1. Rh2Y2Zn(1 0 0) slab [C2/c], film thickness 4.8 Å: HSE12s density of states within about 0.2 eV of the Fermi energy 0.563 states/eV per atom
2. Co8Pd [I4/mmm]: DFT-PBEsol a-axis lattice constant 7.476 Å, c-axis lattice parameter 3.525 Å
3. Co6Hf2Si6Zr [Fmmm], Ga_Si (site 2 of 2), 1 of 18 replaced: DFT (r2SCAN) density of states within about 0.4 eV of the Fermi energy 0.486 states/eV per atom
4. Ir2NbSb2Y(0 1 0) slab [Pmn21], film thickness 9.0 Å: rVV10 CBM depth below vacuum 3.74 eV
5. AlCr4, (110)-oriented slab, ~9 Å slab cut parallel to {310} of the cubic parent structure, with Mo occupying the outermost Cr sites: HISS work function Φ 3.60 eV
6. AuNiSbSn [P3m1]: hybrid DFT (HSE06) density of states within about 0.2 eV of the Fermi energy 0.340 states/eV per atom, average electron speed at the Fermi level 8.861 10⁵ m/s
7. Ga3NiPt4Y2 [C222], Al_Pt (site 2 of 3), 1 of 12 replaced: hybrid DFT (HSE06) ΔE_sub 1.26 eV
8. CoF6Pt [P-31c]: r²SCAN+SOC largest atomic spin magnetic moment 2.742 Bohr magnetons, maximum magnitude of the site-projected orbital moment 0.067 Bohr magnetons
9. Hf3Sn2S5Se5 [P3m1], Ga substituting for Sn (site 2 of 2), 1 in 6: r²SCAN+rVV10 a-axis lattice constant 3.687 Å, c-axis lattice parameter 30.44 Å, avg. dopant–NN distance (6 neighbors) 2.562 Å, relative change in volume per atom -1.076 %
10. N2OTaY(0 1 0) slab [Pmc21], film thickness 18.4 Å: vdW-DF3-opt2 CBM depth below vacuum 3.07 eV
11. KNbO3 [Pm]: sX-LDA calculated widest band gap in the vicinity of the Fermi level 3.245 eV, calculated energy of the lowest unoccupied state relative to the highest occupied state 3.245 eV
12. BaRhO6I [P312]: SevenNet-l3i5 (machine-learned potential) cell volume per atom 15.9 Å³/atom
13. DyCu2Si2 [I4/mmm]: SOGGA magnetic moment 0.94 μB/atom
14. HfSeTe [F-43m], (100) surface, 9.7 Å film: MS-PBEl (remark: doubtful: it includes the strain energy of another functional's geometry) surface energy σ 0.60 J m-2
15. CuNb3Ru4(1 0 0) slab [I4/mmm], film thickness 11.0 Å: DFT (r2SCAN) surface energy σ 2.49 J m-2
16. AlHf3Mn8 [P3m1]: DFT-PBEsol density of states within about 0.4 eV of the Fermi energy 1.167 states/eV per atom, degree of spin polarisation around E_F 3.27 %, largest atomic spin magnetic moment 0.532 Bohr magnetons
17. MgScAlO4 [Imma], neutral F interstitial, 28-atom cell: DFT (LDA) calculated energy of the lowest unoccupied state relative to the highest occupied state 0.882 eV
18. GaRhV6 [Pm-3], neutral Vac_Ga, 32-atom simulation cell, with respect to the elemental phases: DFT (r2SCAN) defect formation enthalpy ΔH_f 4.00 eV
19. Ag2O3 [Fdd2], Sc substituting for Ag, 1 in 12: optB88-vdW (remark: doubtful: it includes the strain energy of another functional's geometry) ΔE_sub -8.89 eV
20. AsIn3S3(0 1 0) slab [Cm], film thickness 6.1 Å: DFT (LDA) ionization potential (IP) 5.66 eV
21. ordered Hf0.5Zr1.5Pd [P4mm]: DFT (r2SCAN) a-axis lattice constant 3.310 Å, c-axis lattice parameter 10.86 Å
22. Al5Co2Ti [I4/mmm], Ni_Co, 1 of 8 replaced: DFT (r2SCAN) a-axis lattice constant 3.883 Å, c-axis lattice parameter 14.35 Å, avg. dopant–NN distance (12 neighbors) 2.559 Å, relative change in volume per atom 0.077 %
23. AuBa2Se(0 0 1) slab [Pmmn], film thickness 9.4 Å: DFT-PBEsol surface energy σ 0.58 J m-2
24. Zr2TiMo3N6 [P312], P substituting for N, 1 in 18: DFT-PBEsol ΔE_sub 2.42 eV
25. Ga3Mg2Pd2, (001)-oriented slab, ~12 Å thick, indexed on the ordered crystal's axes: DFT (r2SCAN) work function Φ 4.14 eV
26. Ga25Hf9In2 [C2/m], dopants on nearby sites: HSE03 density of states within about 0.4 eV of the Fermi energy 0.233 states/eV per atom
27. BiCsNa2 [P-3m1], Se_Bi, 1 of 8 replaced: hybrid DFT (HSE06) calculated energy of the lowest unoccupied state relative to the highest occupied state 0.000 eV
28. ordered In0.75Ga0.25Se [Pm]: SevenNet-0+D3(BJ) (machine-learned potential) lowest zone-centre optic mode frequency (negative when imaginary) 31.98 1/cm
29. ordered In0.125Ga0.875As [Pm], neutral H_i, 32-atom simulation cell, with respect to the elemental phases: PET-MAD-S 1.6+D3(BJ) (machine-learned potential) defect formation enthalpy ΔH_f 1.22 eV
30. L12 FePd3: DFT (LDA) density of states within about 0.4 eV of the Fermi energy 1.073 states/eV per atom, degree of spin polarisation around E_F -50.62 %, largest atomic spin magnetic moment 3.224 Bohr magnetons; vs experimental value: ordered moment 2.86 μB (Cu3Au type, for Fe)
31. AlLaPd4 [Cmmm], neutral V_La, 36-atom simulation cell, with respect to the elemental phases: PET-MAD-S 1.6 (machine-learned potential) defect formation enthalpy ΔH_f 4.67 eV
32. ordered MgGeP0.5Sb0.5As [C2]: hybrid DFT (HSE06) cell volume per atom 25.4 Å³/atom